DFT results

| formula | space group | case | method | remark | result |
|---|---|---|---|---|---|
| interstitial molecular O₂ in amorphous In-Ga-Zn-O with In:Ga:Zn of 2:3:1 | - | void-adjacent site where it sits as triplet O₂ in charge state 0, neither O bonded to a metal | HSE06 | a learned potential made the glass; not checked against measurements, and a related check on crystals missed; one site in one model | transition level below conduction band (0/-2) 0.77 eV; transition level below conduction band (0/-1) 0.30 eV; transition level below conduction band (-1/-2) 1.23 eV |
| elementary step *N₂H₄ → 2 *NH₂ on Ir(111) in the presence of 3.9 preadsorbed NH species per nm² | - | A = 1.03 nm² | rev-vdW-DF2 | not checked against measurements; the layer has a lower arrangement that the search missed; the search may have missed a lower arrangement of the layer | reaction energy (each species adsorbed separately) -0.82 eV |
| ZrHfO₄ | No. 4 | Si substitutional on Hf (Si_Hf), chemically ordered alloy, elemental reservoirs (Δμi = 0 for all species) | rev-vdW-DF2 with HSE06 band edges | not checked against measurements | formation energy with Fermi level in mid gap 4.47 eV; most stable charge with Fermi level in mid gap 0.00 e |
| hydroxylated (1̄11) facet of monoclinic HfO₂ carrying 2.3 terminal OH per nm², 2.3 bridging OH per nm² and 2.3 H₂O per nm² | - | etch step *Hf + *OH + HI(g) → *Hf-I + H2O(g) (HI turning OH into H2O), cell area 1.31 nm² | rev-vdW-DF2//r2SCAN+rVV10 | not checked against measurements | reaction energy (from the separated reactants to the separated products) -0.43 eV; reaction energy (from the separated reactants to the adsorbed products, before desorption) -1.43 eV; desorption energy of the gaseous product 1.01 eV |
| non-crystalline In–Ga–Zn oxide with [In]:[Ga]:[Zn] = 10:1:1 | - | O atom (bonded to 4 In; 3.19 Å from the defect) at an O vacancy holding two H (charge +2; as one H on metal and a hydroxyl; the missing O was bonded to 2 In, 1 Ga and 1 Zn; nearest metals In at 2.1 Å, Zn at 2.2 Å, In at 2.2 Å, Ga at 2.4 Å and Ga at 3.7 Å) | HSE06 on r2SCAN geometries | such values missed their lab check; a learned potential made the glass | quadrupole coupling C_Q of ¹⁷O -3.15 MHz |
| free pair of neutral silicon and tin atoms | - | lowest-lying state found, central collision (b = 0), energy in the centre-of-mass frame | scalar-relativistic r2SCAN | not checked against measurements | distance of closest approach (at 1000 eV) 0.549 Å; distance of closest approach (at 3000 eV) 0.3713 Å |
| atomic H on Cl-precovered Mo(110) (8.0 Cl/nm²) | - | A = 1.12 nm² | rev-vdW-DF2 | this method missed its lab check on clean surfaces | formation energy (against H2(g)) -0.48 eV; change in adsorption energy from the clean surface (positive if weaker) 0.23 eV |
| N at the coincidence interface of Ru(0001) with N-terminated wurtzite AlN(000-1) | - | solute coverage 1 atom per 0.76 nm², 4:3 coincidence cell, 30° rotation, AlN strained 0.5% and 0.5% | PBEsol | not checked against measurements; an idealized interface, with no sites tried inside the AlN | segregation energy from an interstitial site in bulk Ru (negative if bound) (most stable site) -0.43 eV |
| monoclinic ZrO₂ | - | diffusion of interstitial Hf, path: the lowest for long-range travel along one line, charge +4 | HSE06 | a rival form or path lies close; not checked against measurements | lowest principal value of the saddle's elastic dipole less the ground state's orientation average (positive if it expands the crystal) -6.5 eV; middle principal value of the saddle's elastic dipole less the ground state's orientation average (positive if it expands the crystal) 6.3 eV; highest principal value of the saddle's elastic dipole less the ground state's orientation average (positive if it expands the crystal) 14.4 eV |
| unsupported (100) nanosheet of 8 cation layers taken from cubic rock-salt MgO (Fm-3m) | - | (2×2) surface cell of 35 Å², 1 H₂O adsorbed per side | r2SCAN+rVV10 | not checked against measurements; sensitive to the arrangement of H | magnitude of the difference between its faces' vacuum levels 0.00 eV; change in ionisation energy from the bare film (from the bulk band edge, mean of both faces) 0.09 eV |
| a stack of monoclinic HfO2(001) between Ti3AlC(001) electrodes | - | interface 2 | HSE06 | one small model of the interface; run without spin; this method failed its lab check on electron barriers | hole barrier from the Fermi level to the oxide's VBM 4.82 eV |
| hydrogenated amorphous silicon carbonitride (SiCN:H) with 39% H (modelled as Si36N22C28H54) | - | reaction Si-CH3 + HBr → Si-Br + CH4 of one molecule with one Si-CH3 bond, at one 1.86 Å bond picked as typical, with the attacked Si bonded to 2 N and 2 C, and the leaving C to 3 H and 1 Si at angles of 110°, 110° and 113° to the bond | r2SCAN on r2SCAN+rVV10 geometries | not checked against measurements; the glass is a bond-switching model | energy of the molecule beside the bond before it reacts (relative to the free gas and the empty glass) 0.18 eV |